First-principles data

Within PBEsol, the band of the in-plane vibration of H bonded to three Ru (the lower in wavenumber of 2 such; one mode per cell) at the reacting site after the step NMe2* → MeN=CH2* + H* (earlier: NMe2 is adsorbed alone) on bare Ru(0001) surface (cell area 1.0 nm²) (remark: not checked against measurements; the product may have lower forms) is found to have an infrared intensity I⊥ (per cell, field perpendicular to the surface plane) of 0.1 km/mol. The band of the symmetric C-H stretch of CH2 bonded to C and Ir (mixed with the antisymmetric C-H stretch of CH3 bonded to C; one mode per cell) at the reacting site before the step Et* + H* → C2H6 (earlier: C2H6 dissociates at a bond to H) on bare Ir(111) surface (cell area 1.0 nm²) was studied in PBEsol (remark: not checked against measurements), where its infrared intensity I⊥ (per cell, field perpendicular to the surface plane) equals 7.1 km/mol. The band of the symmetric C-H stretch of CH2 bonded to C and N (mixed with the symmetric C-H stretch of CH3 bonded to N; the lower in wavenumber of 2 such; one mode per cell) at the reacting site after the step O-H* + Hf(NEtMe)4 → O-Hf(NEtMe)3* + HNEtMe on α-cristobalite SiO2(101) with 4.9 single silanols per nm² (1.6 nm² cell) was studied in rev-vdW-DF2 (remark: not checked against measurements; the product may have lower forms), where its infrared intensity I⊥ (per cell, field perpendicular to the surface plane) equals 6.5 km/mol. Within PBEsol, the band of the scissor of AsH2 bonded to Ge (one mode per cell) at the reacting site after the step AsH3(g) → AsH2* + H* (at two bonded surface atoms (bare Ge and bare Ge)) on (110)-oriented silicon with hydrogen surface termination outside the reaction site (cell area 1.3 nm²) (remark: not checked against measurements; the product may have lower forms) is found to have an infrared intensity I⊥ (per cell, field perpendicular to the surface plane) of 0.0 km/mol. Within rev-vdW-DF2, the band of the bend of CH bonded to two C and W (the 6th highest in wavenumber of 7 such; one mode per cell) at the reacting site after the step aniline → NHPh* + H* (aniline dissociates at a bond to H) on bare W(110) (1.1 nm² cell) (remark: not checked against measurements; the product may have lower forms) is found to have an infrared intensity I⊥ (per cell, field perpendicular to the surface plane) of 3.6 km/mol. The band of the antisymmetric N-C stretch of CH3 bonded to N (one mode per cell) at the reacting site after the step SiMe3(NMe2) → SiMe3* + NMe2* on Al2O3(0001) (α phase, bare surface) (cell area 1.4 nm²) was studied in r²SCAN+rVV10 (remark: not checked against measurements; other bonds also changed, which the equation doesn't show; the product may have lower forms), where its infrared intensity I⊥ (per cell, field perpendicular to the surface plane) equals 0.0 km/mol. The band of the O-H stretch of hydrogen-bonded OH bonded to two Hf (one mode per cell) at the reacting site after the step O-H* + O-MoO2Cl* → (O)2MoO2* + HCl (earlier: MoO2Cl2 binds at O-H and loses Cl as HCl) on hydroxylated monoclinic HfO2(001), with 7.6 bridging OH per nm² (1.1 nm² cell) was studied in rev-vdW-DF2 (remark: not checked against measurements; the product may have lower forms), where its infrared intensity I⊥ (per cell, field perpendicular to the surface plane) equals 3.8 km/mol. Within r²SCAN+rVV10, the band of the bend of GeH bonded to three Ge (2 modes per cell) at the reacting site before the step O-H* + MoO2Cl2 → O-MoO2Cl* + HCl on Ge(100)-(2×1):H,OH (one of each per dimer, OH at the same end of every dimer in a row) (cell area 1.3 nm²) (remark: not checked against measurements) is found to have an infrared intensity I⊥ (per cell, field perpendicular to the surface plane) of 0.4 km/mol. The band of the N-H stretch of hydrogen-bonded NH bonded to two Si (2 modes per cell) at the reacting site before the step O-H* + HfCl4 → O-HfCl3* + HCl on β-Si3N4(0001) with 6.0 OH and 6.0 NH per nm² (1.5 nm² cell) was studied in PBEsol (remark: not checked against measurements), where its infrared intensity I⊥ (per cell, field perpendicular to the surface plane) equals 10 km/mol. Within PBEsol, the band of the Si-H stretch of SiH3 bonded to O (the 2nd highest in wavenumber of 3 such; one mode per cell) at the reacting site after the step O-H* + SiH3(NiPr2) → O-SiH3* + HNiPr2 on amorphous InGaZnO4 surface model (OH coverage = 6.9 nm⁻²) (cell area 1.2 nm²) (remark: not checked against measurements; one small patch, and a learned potential made the glass; the product may have lower forms; rough, from few k-points) is found to have an in-plane IR intensity per cell (x + y) of 57 km/mol. The band of the rock of CH3 bonded to N (the 2nd highest in wavenumber of 4 such; one mode per cell) at the reacting site before the step NMe2* → NMe* + CH3* (earlier: NMe2 is adsorbed alone) on bare Mo(110) surface (cell area 1.1 nm²) was studied in PBEsol (remark: not checked against measurements), where its infrared intensity I⊥ (per cell, field perpendicular to the surface plane) equals 0.0 km/mol. Within PBEsol, the band of the Si-O stretch of O bonded to Si and two Zr (mixed with the skeletal bend at Si bonded to three C and O; one mode per cell) at the reacting site after the step SiMe3(NMe2) → SiMe3* + NMe2* on bare monoclinic ZrO2(-111) (1.3 nm² cell) (remark: not checked against measurements; the product may have lower forms; rough, from few k-points) is found to have an in-plane IR intensity per cell (x + y) of 41 km/mol. The band of the bend of SH bonded to Hf and Zn (the 2nd highest in wavenumber of 4 such; one mode per cell) at the reacting site after the step S-H* + HfCl4 → S-HfCl3* + HCl on ZnS(110) (B3 structure) with a partially dissociated H2S layer (1:1 with surface Zn, one-third present as SH + H) (cell area 1.2 nm²) was studied in rev-vdW-DF2 (remark: not checked against measurements; the product may have lower forms), where its infrared intensity I⊥ (per cell, field perpendicular to the surface plane) equals 1.6 km/mol. Within PBEsol, the band of the O-H stretch of OH bonded to Si (3 modes per cell) at the reacting site before the step O-H* + MoO2Cl2 → O-MoO2Cl* + HCl on Si0.5Ge0.5(100) with OH bonded to each dimer's Si and H bonded to its Ge, alternating from side to side along the dimer row (cell area 1.2 nm²) (remark: not checked against measurements; one random arrangement of the alloy; rough, from few k-points) is found to have an in-plane IR intensity per cell (x + y) of 220 km/mol. The band of the symmetric N-C stretch of CH3 bonded to N (4 modes per cell) at the reacting site after the step Hf(NMe2)4 → Hf(NMe2)3* + NMe2* on bare GaN(10-10) (1.0 nm² cell) was studied in r²SCAN+rVV10 (remark: not checked against measurements; the product may have lower forms), where its infrared intensity I⊥ (per cell, field perpendicular to the surface plane) equals 53 km/mol. Within r²SCAN+rVV10, the band of the antisymmetric C-H stretch of CH3 bonded to C (mixed with the antisymmetric C-H stretch of CH2 bonded to C and S; the lower in wavenumber of 2 such; one mode per cell) at the reacting site after the step EtSH → SEt* + H* (EtSH dissociates at a bond to H) on bare Cu(111) (0.9 nm² cell) (remark: not checked against measurements; the product may have lower forms) is found to have an infrared intensity I⊥ (per cell, field perpendicular to the surface plane) of 4.8 km/mol.